First-principles data

Task: estimate the r²SCAN+rVV10 shifted to the HSE06 gap result for K$_{5}$O$_{2}$Br [Cmcm].
Answer: calculated onset above band gap 0.13 eV, onset of direct absorption at 10 per μm 4.13 eV, direct absorption at 589 nm 0.035 per μm and efficiency of an ideal solar cell 0.5 μm thick by direct absorption 17.5 %

Q: What does r²SCAN + spin-orbit coupling give for V$_{2}$ZnAl [P4/mmm]?
A: The magnetic anisotropy constant is 0.35 MJ/m³ and the magnetic anisotropy energy is 0.061 meV per magnetic atom.